| Compound | System | Theory | Remark | Decrease in IR intensity per cell (single-line equivalent, matched by peak height) [km/mol] |
|---|---|---|---|---|
| amorphous SiO2 with 4.1 OH per nm² | loss peak (mostly the bend of OH bonded to Hf and Si) in the infrared difference spectrum (after less before, reacting groups only, field normal to the surface, 20 cm-1 line width) of the step O-H* + O-Hf(OH)3* → (O)2Hf(OH)2* + H2O (earlier: HfCl4 binds at O-H and loses Cl as HCl, then H2O replaces the grafted group's Cl with OH, releasing HCl (three times)), 1.5 nm² cell | r2SCAN+rVV10 | not checked against measurements; one small patch, and a learned potential made the glass; the product may have lower forms | 100 |